BaSn3 (P6_3/mmc) by r2SCAN -> rms displacement along one axis at 0 K (Ba) 0.044 Å, rms displacement along one axis at 0 K (Sn) 0.044 Å
KSnAs (P6_3mc) by r2SCAN+rVV10 -> rms displacement along one axis at 0 K (K) 0.066 Å, rms displacement along one axis at 0 K (Sn) 0.043 Å, rms displacement along one axis at 0 K (As) 0.047 Å
Ba2ZnO3 (C2/c) by r2SCAN -> rms displacement along one axis at 0 K (Ba) 0.038 Å, rms displacement along one axis at 0 K (Zn) 0.041 Å, rms displacement along one axis at 0 K (O) 0.065 Å
SiN2 (Pa-3) by r2SCAN -> rms displacement along one axis at 0 K (Si) 0.036 Å, rms displacement along one axis at 0 K (N) 0.042 Å